DFT results

Task: estimate the PBEsol+D3(BJ) result for a two-dimensional crystal of InGaSe₂ (two layers, turned 180°, Se over Ga) (remark: doubtful).
Answer: electron affinity 4.27 eV

Task: estimate the MACE-MPA-0+D3(BJ) (machine-learned potential) result for a two-dimensional crystal of bismuth telluride (two layers, parallel, Te over a deeper Te).
Answer: bilayer binding energy 0.492 J/m^2

Task: estimate the LDA result for Cu₂AlInO₄ (P3m1) (1 + 1 superlattice) (remark: doubtful: the run may have ended in a false, metastable or unconverged electronic or spin state).
Answer: electronic density of states near the Fermi level (within about 0.4 eV) 0.437 states/eV per atom, spin polarisation in the vicinity of the Fermi level -34.67 % and highest spin magnetic moment among all atomic sites 0.521 μ_B

Q: What does r2SCAN give for Cs2CdPbBr6 (P4/mmm) (1 + 1 superlattice)?
A: The mass per unit volume is 4.634 g/cm^3, the avg. NN distance r_NN is 3.039 Å, the lattice parameter along the a axis is 5.801 Å, the lattice constant c is 11.34 Å, the average distance between Pb and its 6 nearest neighbours is 2.932 Å and the average distance between Cd and its 6 nearest neighbours is 2.825 Å.

Q: What does PBEsol give for Mn₂Fe₂Pt₂CoNi (Pc) (2 + 2 superlattice)?
A: The calculated E_g is 0.00 eV.

Q: What does PBE give for PtRuNi₂Si₄ (Pm)?
A: The average distance between Si and its 8 nearest neighbours is 2.497 Å.

Q: What does SevenNet-l3i5 (machine-learned potential) give for Sc₂TaNbRu₂Fe₂ (Pma2) (2 + 2 superlattice)?
A: The formation enthalpy is -0.36 eV per atom.

Task: estimate the PBEsol result for CdZnSeS (R3m).
Answer: mass per unit volume 5.102 g/cm^3, avg. NN distance r_NN 2.441 Å, lattice parameter along the a axis 4.020 Å, lattice constant c 20.15 Å and average distance between S and its 4 nearest neighbours 2.436 Å

Q: What does HSE06@PBE give for a two-dimensional crystal of germanium selenide (two layers, parallel, Ge over Ge) (remark: doubtful)?
A: The ionization potential (IP) is 5.98 eV.

Task: estimate the revPBE+D3(BJ) result for SrGa2 (I41/amd) (remark: doubtful: it includes the strain energy of another functional's geometry).
Answer: formation enthalpy -0.47 eV per atom

Q: What does PBEsol give for MoCrAlC (P63mc)?
A: The electronic density of states near the Fermi level (within about 0.4 eV) is 0.735 states/eV per atom.

Q: What does PBE give for TaWSiGe (Pmm2) (1 + 1 superlattice)?
A: The average distance between Ta and its 6 nearest neighbours is 2.675 Å.

Q: What does AM05 give for Au₂Ni₂Pd₂InGe (P3m1) (1 + 1 superlattice) (remark: doubtful)?
A: The electronic density of states near the Fermi level (within about 0.4 eV) is 0.778 states/eV per atom.

Q: What does r2SCAN give for a two-dimensional crystal of MoSSe (two layers, parallel, Se over Mo) (remark: doubtful)?
A: The electron affinity is 5.19 eV.

Q: What does r2SCAN give for WMoP₂Sb₂ (Cm)?
A: The average distance between Sb and its 4 nearest neighbours is 2.746 Å.

Q: What does PET-MAD-S 1.6 (machine-learned potential) give for HfZrC2 (P-6m2)?
A: The formation enthalpy is -0.88 eV per atom.

Q: What does PBE give for HfTaCN (R3m)?
A: The calculated E_g is 0.00 eV.

Task: estimate the HSE06@PBE result for a sheet of MoSe2 (two layers, parallel, Se over Se).
Answer: ionization potential (IP) 5.42 eV

Q: What does PBE+D3(BJ) give for a two-dimensional crystal of InBiPBr (two layers, parallel, Bi over Br)?
A: The lattice parameter along the a axis is 3.990 Å, the avg. NN distance r_NN is 2.831 Å, the thickness t measured between outermost atomic centres is 13.75 Å and the vertical separation of the two layer centers is 8.688 Å.

Task: estimate the PBE+D3(BJ) result for a two-dimensional crystal of tungsten disulfide (two layers, turned 180°, S over S).
Answer: electron affinity 3.84 eV

Task: estimate the PET-OMat-S (machine-learned potential) result for CuNiMnIn (P4/mmm) (2 + 2 superlattice).
Answer: formation enthalpy -0.02 eV per atom

Task: estimate the r2SCAN+D3(BJ) result for Be2Br3Cl (Cm).
Answer: average distance between Cl and its 2 nearest neighbours 2.025 Å

Q: What does LDA give for Nb₃CN₂ (P6̄m2)?
A: The mean atomic volume is 10.7 A^3/atom.

Task: estimate the RPBE result for LiAg₃ (P6₃/mmc) (remark: doubtful: it includes the strain energy of another functional's geometry).
Answer: formation enthalpy -0.10 eV per atom

Task: estimate the r2SCAN result for a two-dimensional crystal of PtSSe (two layers, parallel, S over S) (remark: doubtful).
Answer: ionization potential (IP) 4.83 eV

Q: What does PBE+D3(BJ) give for a two-dimensional crystal of antimony telluride (two layers, turned 180°, Te over Sb)?
A: The lattice parameter along the a axis is 4.243 Å, the avg. NN distance r_NN is 3.027 Å, the thickness t measured between outermost atomic centres is 17.58 Å and the vertical separation of the two layer centers is 10.18 Å.

Task: estimate the PBEsol result for Sc₂TaNbAuAg (Cm) (1 + 1 superlattice).
Answer: electronic density of states near the Fermi level (within about 0.4 eV) 0.752 states/eV per atom

Q: What does r2SCAN+D4 give for a two-dimensional crystal of magnesium chloride (two layers, parallel, Cl over Mg)?
A: The electron affinity is 1.79 eV.

Task: estimate the PBE result for TaHfVC₂ (R3m).
Answer: formation enthalpy -0.58 eV per atom

Task: estimate the HSE06@PBE result for a two-dimensional crystal of Ga₂SeS (two layers, parallel, S over Se).
Answer: calculated E_g 2.67 eV

Task: estimate the PBE result for MnFeNi₂ (I4/mmm).
Answer: mean atomic volume 11.8 A^3/atom

Q: What does PET-OMAD-S (machine-learned potential) give for WGeSi (I4mm)?
A: The mean atomic volume is 14.1 A^3/atom.